Computed values

compound  functional  remark  result
AlGaN2(0001) contacted by ErPt2  r2SCAN with HSE06 band edges  this method failed its lab check; 4f levels left out  electron barrier 1.50 eV; hole barrier 2.68 eV
R-3c Al6Ge5(11-20) on R-3m YOF(0001)  r2SCAN+rVV10  -  work of separation 0.48 J/m²; shortest distance across 1.85 Å; interface dipole 1.59 eV
monolayer PtSeTe stacked on monolayer WTeSe  r2SCAN+rVV10 with HSE06 band edges  this method failed a lab check: barrier for holes  hole barrier from the lower sheet into the upper -0.522 eV
CaAg(010) grown on BaSi2O5(100)  r2SCAN+rVV10  -  shortest distance across 2.43 Å; interface dipole 2.94 eV
Sr on 4H-SiC(0001)  r2SCAN with HSE06 band edges  this method failed its lab check  electron barrier 1.61 eV; hole barrier 1.52 eV
LaRu2(110) grown on VTc(110)  r2SCAN+rVV10  -  work of separation 4.89 J/m²; shortest distance across 2.32 Å; contact potential -1.12 eV
NaCl(100)/Sr3SiO(100) interface  r2SCAN+rVV10 with HSE06 band edges  -  valence offset (film less substrate) -5.87 eV; conduction offset (film less substrate) 0.13 eV
HgCdTe2(112) [zincblende (110)]/AgInTe2(110) interface, coincidence cell 3  r2SCAN+rVV10  not checked against measurements  valence offset (film less substrate) -0.09 eV; conduction offset (film less substrate) -0.43 eV
IrGe on 6H-SiC(0001)  r2SCAN with HSE06 band edges  this method failed its lab check  electron barrier 1.45 eV; hole barrier 1.46 eV
Ni(111) on Ta-ended TaN(10−12) (tungsten carbide structure)  r2SCAN+rVV10  -  work of separation 4.47 J/m²; work of adhesion (at most twice the metal's surface energy) 4.47 J/m²; contact angle 36 degrees; spacing 1.78 Å
Pnma LaYO3(100) on Fm-3m VN(100)  r2SCAN+rVV10  an idealized interface; this method failed its lab check  inverse interface capacitance with relaxed ions 0.1 m²/F; added equivalent oxide thickness with relaxed ions 0.0 Å
In2AsP(001) contacted by TaB2  r2SCAN  -  interface energy 1.13 J/m²
Si(111) contacted by Gd3Si5, with segregated Sc  r2SCAN  -  interface energy -0.32 J/m²
AlN(000-1) contacted by TaB2  r2SCAN with HSE06 band edges  this method failed its lab check  electron barrier 2.69 eV; hole barrier 2.92 eV
Ra(110) grown on As(0001)  r2SCAN+rVV10  -  work of separation 0.95 J/m²; shortest distance across 3.25 Å; contact potential -2.06 eV
ScAl3(100) grown on NaRhO2(10-14)  r2SCAN+rVV10  this method failed a lab check: work of separation  work of separation 2.48 J/m²
Pm-3m LuMg(110) on Pnma Ca3SiO(001)  r2SCAN+rVV10  -  shortest distance across 2.97 Å; interface dipole 1.62 eV
bilayer ThNI  r2SCAN+rVV10  -  work of separation 0.275 J/m²; shear stiffness 17.7 GPa/nm; gap between the layers' outermost nuclei 3.062 Å
TiSi(001) on a PdS(110) substrate  r2SCAN+rVV10 with HSE06 band edges  this method failed a lab check: a barrier's change between two metals on one substrate  electron barrier -0.10 eV; hole barrier 0.98 eV
3C-SiC(001) contacted by TiS  r2SCAN  -  interface energy 2.29 J/m²
P63/mmc Cr2AlC(0001) on Pbca ZnAs(001)  r2SCAN+rVV10  this method failed a lab check: work of separation  work of separation 2.89 J/m²
α-Ga2O3(0001) contacted by ScNi2Ga  r2SCAN with HSE06 band edges  this method failed its lab check  electron barrier 0.52 eV; hole barrier 4.10 eV
CdSnP2(100) grown on CaZrO3(010)  r2SCAN+rVV10  -  work of separation 0.62 J/m²; shortest distance across 1.66 Å; interface dipole 1.18 eV
SrBi2Ta2O9(100) grown on Cu3NbS4(100)  r2SCAN+rVV10  -  shortest distance across 2.02 Å